Calculated properties

| Formula | Symmetry | Case | Method | Remark | Result | measured |
|---|---|---|---|---|---|---|
| karelianite (vanadium trioxide) | - | - | DFT-r2SCAN | - | DOS near EF (about ±0.2 eV) 0.500 states/eV per atom; spin polarization near the Fermi level 100 %; largest local spin magnetic moment μ_spin 1.660 μ_B | ordered moment 1.2 μB (for V) |
| CoMn | Pm3̄m, cubic | - | WC | - | magnetization M 2.00 μB per atom | - |
| TaNb2N3 | Amm2 | - | vdW-DF2 | - | DOS near EF (about ±0.2 eV) 0.074 states/eV per atom | - |
| InZn₆Mg | P6̄m2, hexagonal | on the lattice of MgCu6In | DFT-r2SCAN | - | DOS near EF (about ±0.2 eV) 0.263 states/eV per atom | - |
| Mo₂TiTaP₄ | Pmm2, orthorhombic | - | DFT-HSE06 | - | min. optical phonon freq. at Γ (imag. as negative) 129.3 cm-1 | - |
| Ca₄GeSe₅ | I4, tetragonal | - | HISS+SOC | - | mean atomic volume 25.8 Å³ per atom | - |
| In3Al2AsSb4 | R3m | - | DFT-r2SCAN | - | E_form -0.27 eV/atom | - |
| SnNa₂H₆ | Fm3̄m, cubic | - | AM05 | doubtful: it includes the strain energy of another functional's geometry | E_form 0.11 eV/atom | - |